Computed values

Crystal, Space group, Case, Method, Remark, Result
hafnium ruthenium germanide Hf2RuGe2, P4/mbm, "(100) face, 6.4 Å film", r2SCAN, -, DOS near EF (about ±0.2 eV) 0.632 states/eV per atom
rhodium zinc antimonide RhZnSb, F-43m, "(110) face, 4.3 Å film", r²SCAN+D3(BJ), -, vacuum work function 4.42 eV
yttrium aluminum nitride Y3AlN, Cmcm, "(110) face, 6.8 Å film", HSE06, -, vacuum work function 2.49 eV
Y3Se2, R-3c, -, rMS-RPBEl, doubtful: it includes the strain energy of another functional's geometry, ΔEf -1.33 eV per atom